First-principles data

- gaseous CrO2(OEt)2⁺, doublet, cation of: diethoxodioxochromium: ωB97X-D3(BJ) (remark: the ion is at best metastable) min. Cr-O distance (centre to ligand) 1.537 angstrom, longest center-to-ligand Cr–O distance 1.916 angstrom, smallest ∠(O–Cr–O) 105 degrees, largest ∠O–Cr–O 115 degrees